{"compound": "Ga–N bond cleavage in Ga(OH)F(H₂O)-NHGa(OH)₂(H₂O) (a cluster model of GaN) by OH⁻ in aqueous solution", "system": "3 further explicit waters, etchant at 1 mol/L, hydrolysis", "method": "ωB97M-V/SMD//B3LYP-D4", "remark": "this method missed its lab check; the metal has fewer neighbors than in many solids, so may react far more easily than its film; the metal may hold too few waters; ωB97M-V's barriers on metals are below measured ones; forms with a further bridge, which can be much lower, were left out", "activation free energy at 25 °C (largest rise from the reactants or any earlier minimum) [kJ/mol]": 54.4, "common logarithm of the transition-state theory (TST) rate per bond per second in 1 molar etchant at 25 °C": 3.3}
{"compound": "Si-N bond breaking in silicon nitride (modeled by the cluster Si(OH)F₂-NHSiH₃) by an aqueous etchant of HF plus HCl", "system": "3 further explicit waters, etchant at 1 mol/L, its parts already together, associative path", "method": "PBE0-D3(BJ)/SMD//B3LYP-D4", "remark": "this method missed its lab check; ωB97M-V's Si-N barriers are far below those from measured etch rates", "activation free energy at 25 °C (largest rise from the reactants or any earlier minimum) [kJ/mol]": 47.5, "log10(k_Eyring/s⁻¹) per bond at 25 °C with 1 mol/L pre-associated etchant": 4.5}
{"compound": "Si–Si scission by NH₂O⁻(aq) at SiF-Si in a Si(111) cluster model (corner site, H-terminated Si10 cage)", "system": "3 further explicit waters, etchant at 1 mol/L, associative path", "method": "ωB97M-V/SMD//B3LYP-D4", "remark": "this method missed its lab check", "activation free energy at 25 °C (largest rise from the reactants or any earlier minimum) [kJ/mol]": 45.2, "common logarithm of the transition-state theory (TST) rate per bond per second in 1 molar etchant at 25 °C": 4.9}
{"compound": "water attack on the Si-O linkage in the SiF₃-OSiH₃ cluster (a model of SiO₂), assisted by acetic acid, in aqueous solution", "system": "3 further explicit waters, etchant at 1 mol/L, associative path", "method": "r2SCAN-D4/SMD//B3LYP-D4", "remark": "this method missed its lab check", "activation free energy at 25 °C (largest rise from the reactants or any earlier minimum) [kJ/mol]": 26.1, "common logarithm of the transition-state theory (TST) rate per bond per second in 1 molar etchant at 25 °C": 8.2}